Computed values

a collision-limit estimate on PBE0-D3(BJ) predicts that the gas-phase reaction SnHCl3 → SnHCl2 + Cl (remark: not checked against measurements) has a log10 of an upper bound on the high-pressure rate constant in s⁻¹ (200 °C) of -22.3, a log10 of an upper bound on the high-pressure rate constant in s⁻¹ (300 °C) of -15.4 and a log10 of an upper bound on the high-pressure rate constant in s⁻¹ (400 °C) of -10.5.
r²SCAN + T-matrix and Boltzmann transport predicts that Al_Si in c-silicon (charge -1, no free-carrier scattering, 1e20 defects/cm³) (remark: this method missed its lab check on dopants that give free carriers) has a mean phonon-defect scattering rate from the mass change alone (1 THz) of 4.1e-05 ns⁻¹, a mean phonon-defect scattering rate from the mass change alone (1.5 THz) of 0.00022 ns⁻¹, a mean phonon-defect scattering rate from the mass change alone (2 THz) of 0.00076 ns⁻¹, a mean phonon-defect scattering rate from the mass change alone (3 THz) of 0.0061 ns⁻¹, a mean phonon-defect scattering rate from the mass change alone (4 THz) of 0.042 ns⁻¹ and a mean phonon-defect scattering rate from the mass change alone (6 THz) of 0.087 ns⁻¹.
r²SCAN+rVV10 gives cation-codoped polar orthorhombic Hf0.5Zr0.5O2 containing Lu (12.5% of cation sites) and Ta (12.5% of cation sites) (stress-free, one quasi-random Hf12Zr12Lu4Ta4O64 cell, uniform polarization reversal with the polar and spacer layers swapping roles) (remark: not checked against measurements; another path to the same state is lower) a switching barrier of 76.2 meV per formula unit.
r²SCAN+rVV10 predicts that the etch step *ReCl + *Cl → ReCl2(g) (the Re is an adatom, and takes Cl from the terrace) on Re(0001) whose terrace holds 1.0 Cl atoms per nm² (1.05 nm² cell) (remark: the open-shell product is less sure) has a zero-point correction to the reaction energy (to the separated products) of -0.03 eV.
rev-vdW-DF2//r²SCAN+rVV10 gives the reaction O-H* + AlEt3 → O-AlEt2* + C2H6 (first ligand exchange) on hydroxylated α-cristobalite SiO2(101) with 4.9 single silanols per nm² (1.63 nm² cell) (remark: not checked against measurements) an adsorption energy before reaction (negative if bound) of -1.15 eV, a reaction energy (from the separated reactants to the separated products) of -2.01 eV, a reaction energy (from the separated reactants to the separated products, at the best site found) of -2.65 eV, a reaction energy (from the separated reactants to the adsorbed products, before desorption) of -2.33 eV and a desorption energy of the gaseous product of 0.32 eV.
GGA-PBEsol gives Ni diffusion along the Σ3 (111)[1-10] symmetric tilt grain boundary in bcc W (remark: the same calculation in r2SCAN missed its lab check) a migration barrier of the Ni interstitial or interstitialcy (along [1-10]) of 2.64 eV and a migration barrier of the Ni interstitial or interstitialcy (along [11-2]) of 2.64 eV.
LDA predicts that Hf0.5Zr0.5O2:Ge (polar orthorhombic, Pca2_1) with Ge on 3.12% of cation sites and 1.56% of O sites vacant, the vacancies uncompensated (stress-free, one quasi-random Zr16Hf15GeO63 cell, uniform polarization reversal through the tetragonal structure) (remark: the same calculation in r2SCAN+rVV10 missed its lab check; real films switch at far lower fields) has an intrinsic coercive field from the path's steepest slope (forward) of 14.4 MV/cm and an intrinsic coercive field from the path's steepest slope (backward) of 6.7 MV/cm.
harmonic transition-state theory on rev-vdW-DF2 predicts that the reaction NH* → H* + N* on Al/Ni-terminated NiAl(110) precovered with 10.7 O per nm² (0.94 nm² cell) (remark: this method missed its lab check on clean surfaces' barriers; the surface itself rearranges) has a log10 of the backward rate constant in s⁻¹ (300 °C, per site at unit coverages) of 3.0.
transition-state theory on rev-vdW-DF2//r²SCAN+rVV10 (no better than guessing on published processes) gives the initial uptake of MoCl5 after the inhibitor pentanenitrile (100 Pa; a layer with a one-molecule gap in each cell wherever it stays) on bare W(110) versus amorphous SiO2 with 4.1 OH per nm² (precursor at 10 Pa) (remark: this method missed its lab check on sticking probabilities; first steps on ideal surfaces, not a film's selectivity; one patch of a glass that a learned potential made; the slab has a lower form; this approach missed its lab check on selectivity; uptake on SiO2 may be too low; uptake on W(110) may be too high) a log10 of the uptake rate on W(110) over that on SiO2 (250 °C) of 2.0, a log10 of the uptake rate on W(110) over that on SiO2 (400 °C) of 2.5 and a log10 of the uptake rate on W(110) over that on SiO2 (550 °C) of 2.8.
rev-vdW-DF2 predicts that the reaction SiH2I* → SiHI* + H* on Ni-terminated δ-Ni2Si(100) (axes b < a < c) (remark: not checked against measurements; a pose with a barely broken bond is lower) has a reaction energy (each species adsorbed separately) of 0.19 eV.
harmonic transition-state theory on optB88-vdW//rev-vdW-DF2 predicts that NH3* + O* -> NH2* + OH* on N/Ti-terminated TiN (100) (remark: the same calculation in rev-vdW-DF2 missed its lab check on barriers; a lower minimum lies just before the saddle; no saddle was found on the path) has a log10 of the forward rate constant in s⁻¹ (200 °C, per site at unit coverages) of 11.9, a log10 of the forward rate constant in s⁻¹ (300 °C, per site at unit coverages) of 12.2 and a log10 of the forward rate constant in s⁻¹ (400 °C, per site at unit coverages) of 12.3.
r²SCAN-D4//ωB97X-D3(BJ) gives the gas-phase dissociation NiH2 → NiH + H (remark: not checked against measurements; a ground state's spin is unsure) a bond dissociation energy at 0 K of 2.21 eV.
r²SCAN-D4//ωB97X-D3(BJ) predicts that the gas-phase formation of Zn(CH3)Cl and CH4 from Zn(CH3)2 and HCl by protonolysis (remark: the same calculation in ωB97M-V missed its lab check on activation energies) has an activation enthalpy at 298 K (from separated reactants, singlet path) of 10.1 kJ/mol.
B2GP-PLYP-D3(BJ)//ωB97X-D3(BJ) predicts that the gas-phase dissociative ionization e⁻ + InMe(nBu) → In(nBu)⁺ + CH3 + 2 e⁻ (remark: not checked against measurements) has a thermochemical threshold energy at 0 K of 7.82 eV.
RPBE//rev-vdW-DF2 gives the reaction Al(dmap)(CH3)* → Al(CH3)* + dmap* on Al-terminated θ-CuAl2(001) (dmap: 1-dimethylamino-2-propoxide) (remark: this method puts whole depositions too far uphill) a reaction energy (each species adsorbed separately) of 0.35 eV.
PBEsol at r²SCAN's lattice gives interstitial N next to interstitial N in 4H-SiC (space group P63mc) (4H polytype, charge -2, Cs symmetry, local vibrational mode: the highest of 6 found about its light atoms) (remark: further local modes may be missing) a harmonic wavenumber of 1229 cm-1.
r²SCAN ΔSCF on r²SCAN+rVV10 geometries predicts that a surface O atom (bonded to H and Zn, and to In of the adsorbate; donating an H bond to O; 0.6 Å above the adsorbate-free surface's top heavy atom; one of 2 alike) beside reacted InMe3 (split into C2H6In (on O) and CH3 (on Zn)) on hydroxylated wurtzite ZnO(0001) with a bridging OH density of 5.6 × 10¹⁴ cm⁻² (coverage 0.92 per nm²) (remark: its lab check passed, but had no case like this; the slab has an unscreened polarization field; other products may be lower) has a final-state (screening) part of the O 1s shift (relative to the substrate's own line) of 1.06 eV.
r²SCAN+rVV10//rev-vdW-DF2 gives the surface reaction CH3CHO_ads → CH3CO_ads + H_ads on single-crystal Ru(10-15) (remark: the same calculation in rev-vdW-DF2 missed its lab check) an activation barrier from the adsorbed reactant of 0.16 eV and an energy of the transition state relative to the gas-phase reactant of -1.90 eV.
LAK on r²SCAN geometries gives a Ga atom (bonded to 4 O; 4.00 Å from the defect) at an O vacancy holding two H (charge 0; as two H on metals; the missing O was bonded to 3 Ga; nearest metals Ga at 1.6 Å, Ga at 2.2 Å, Ga at 3.1 Å, Zn at 3.2 Å and Ga at 3.3 Å) in amorphous Ga-Zn-O with Ga:Zn = 2:1 (remark: such values missed their lab check; a learned potential made the glass) a quadrupole coupling C_Q of ⁷¹Ga of -15.1 MHz.
HSE06 on r²SCAN geometries predicts that an O atom (bonded to 3 Ga; 3.97 Å from the defect) at interstitial H (charge +1; as a hydroxyl; nearest metals Ga at 2.5 Å, Ga at 2.5 Å, Ga at 2.7 Å, Ga at 2.8 Å and Ga at 3.1 Å) in amorphous In-Ga oxide (In:Ga = 1:5) (remark: such values missed their lab check; a learned potential made the glass) has a quadrupole coupling C_Q of ¹⁷O of 5.62 MHz.
HSE06 ΔSCF on r²SCAN geometries gives an O atom (neighbours Zn at 1.94 Å (which has 4 O), In at 2.14 Å (5 O), In at 2.14 Å (5 O), In at 2.34 Å (7 O)) in non-crystalline InGaZnO4 (defect-free, quenched sample 7) (remark: not checked against measurements; a learned potential made the glass) a core-level O 1s binding-energy shift (relative to its element's mean in the defect-free film) of -0.25 eV.
r²SCAN predicts that interstitial H in a stack of amorphous Ta2O5 between TiN(001) electrodes (1.1 Å from the electrode's outer plane at interface 1, 8.6×10¹³ per cm²) (remark: one site in one model; the oxide holds a little charge at the Fermi level; only its sign was checked against measurements) has a shift of the electron barrier (positive if the effective work function rises) of -0.03 eV.
B2GP-PLYP-D3(BJ)//ωB97X-D3(BJ) predicts that gaseous CF3Br (name: bromotrifluoromethane) (remark: not checked against measurements) has an adiabatic electron affinity of 0.87 eV and an anion vertical detachment energy of 3.27 eV.
r²SCAN+rVV10 with PBEsol's Born charges and ε∞ predicts that a TiO2/HfO2 superlattice (rutile phase, (101) stacking) (1 and 1 cation planes in turn, stress-free, space group Pc, the ideal rutile cell's axes, single domain at 0 K and fixed strain) (remark: this method missed its lab check; the cell is polar, so this may be a frozen ferroelectric's response; undoped rutile TiO2 comes out much too soft) has a lowest principal static permittivity of 38.1, a middle principal static permittivity of 48.0 and a highest principal static permittivity of 48.3.
LAK on r²SCAN geometries gives an O atom (bonded to 3 Ga; to 4 Ga without the defect; 2.45 Å from the defect) at interstitial H (charge -1; as H on metal; nearest metals Ga at 1.6 Å, Ga at 1.7 Å, Ga at 2.5 Å, Ga at 2.6 Å and Ga at 3.2 Å) in non-crystalline Ga2O3 (remark: such values missed their lab check; a learned potential made the glass; usually not the lowest form at this charge) a quadrupole coupling C_Q of ¹⁷O of 4.30 MHz.
r²SCAN+rVV10 predicts that a bilayer of α-In2Se3 (fourfold side down) on α-In2Se3 (fourfold side up) in AcBbA CbBaC stacking (sites lettered from the bottom, anions in capitals) (remark: not checked against measurements) has a valence band maximum relative to the vacuum above (at 0.30 of the way from Γ to M) of -6.702 eV, a share of the valence band maximum on layer 1 from the bottom of 50 %, a share of the valence band maximum on layer 2 from the bottom of 50 %, a conduction band minimum relative to the vacuum above (at Γ) of -5.785 eV, a share of the conduction band minimum on layer 1 from the bottom of 50 % and a share of the conduction band minimum on layer 2 from the bottom of 50 %.
PBE0-D3(BJ) gives gaseous MoFCl5 a dipole moment of 0.87 D, a HOMO energy of -9.15 eV, a theoretical HOMO-LUMO gap of 3.24 eV, a zero-point energy of 23.9 kJ/mol, a standard entropy at 298 K of 416 J/(mol K) and a harmonic wavenumber of the strongest infrared band of 400 cm-1.
r²SCAN gives Ir_i in m-hafnia (net spin 2 μB at charge +5 and 1 μB at charge +4) (remark: an unsure charge correction; one charge would lose its carrier to a band; the host also self-traps holes; such barriers missed their lab check, and real ones can be far lower) a classical capture barrier from the configuration-coordinate curves (hole capture at charge +4) of 0.49 eV.
HSE06+rVV10 on r²SCAN+rVV10 geometries predicts that Ir adatom on freestanding pristine h-BN monolayer, biaxially stretched by 2% (where it lands, in a periodic sheet of 72 atoms) has a highest filled level relative to the vacuum (on the atom's side) of -5.01 eV and a lowest empty level relative to the vacuum (on the atom's side) of -2.67 eV.
r²SCAN + Landauer transport gives the CsCl-type RuAl Σ3 (111)[1-10] symmetric tilt boundary with Mn replacing Ru (1.62 solute atoms per nm²) (remark: this method missed its lab check on pure metals' clean boundaries; what a magnetic solute adds depends strongly on the functional; may not be converged) a specific resistance of one spin channel alone (spin up) of 2.60 fΩ m² and a specific resistance of one spin channel alone (spin down) of 3.58 fΩ m².
HSE gives monoclinic (P21/c) Hf0.5Zr0.5O2 with Mn on 6.25% of the cation sites and compensating vacancies on 3.12% of the O sites (stress-free, one quasi-random Hf15Zr15Mn2O62 cell) (remark: not checked against measurements) a theoretical band gap (counting any defect levels) of 4.02 eV.
LAK on r²SCAN geometries predicts that an O atom (bonded to 3 In and 1 Zn; 3.67 Å from the defect) at interstitial H (charge -1; as a hydroxyl; nearest metals In at 2.4 Å, Zn at 2.6 Å, In at 2.8 Å, In at 2.8 Å and In at 3.1 Å) in amorphous In-Ga-Zn oxide (In:Ga:Zn = 4:1:1) (remark: such values missed their lab check; a learned potential made the glass; metals trap two of the electrons, and in HSE06 such forms are almost never as stable as charge +1; includes a lasting rearrangement of the glass) has a quadrupole coupling C_Q of ¹⁷O of 3.93 MHz.